Simulation summary

Q: What does r2SCAN+rVV10 with HSE06 band edges give for monolayer InSe on Mg(0001) (remark: the sheet didn't stay whole; this method failed a lab check: a barrier's change between two contacts, against spectra)?
A: The electron barrier is 0.351 eV and the hole barrier is 2.06 eV.

Q: What does r2SCAN+rVV10 with HSE06 band edges give for a film of rhombohedral RbLuS2(0001) on orthorhombic Bi2O2S(021)?
A: The valence offset (film less substrate) is 1.25 eV and the conduction offset (film less substrate) is 3.15 eV.